Compound	Space group	Case	Method	Remark	Result
α-Al2O3	R-3c, no. 167	Co interstitial (Co_{i}), charge +1, spin 1, about S6 symmetry, nucleus: O with 4 Al at 1.88 to 2.03 Å and 1 Co at 2.05 Å, 2.05 Å from the atom with the most spin, mean of 6 alike	r²SCAN on HSE06 geometries	in a test radical the isotropic part was over 25% off the all-electron value	isotropic ¹⁷O hyperfine coupling a -20.6 MHz; axial ¹⁷O hyperfine coupling b (A∥ = a + 2b) -4.22 MHz
monoclinic HfO2	-	defect pair of a Ti atom occupying a Hf lattice site and the N interstitial (Ti_{Hf}–N_{i}), charge 0, spin 1/2, about C1 symmetry, nucleus: O with 1 Ti at 1.94 Å and 2 Hf at 2.05 to 2.11 Å, 2.94 Å from the atom with the most spin	DD-PBE0 on HSE06 geometries	this charge is never the stable one	isotropic ¹⁷O hyperfine coupling a -5.53 MHz; axial ¹⁷O hyperfine coupling b (A∥ = a + 2b) -2.96 MHz; net spin on the atom (in its Voronoi cell) 0.015 electrons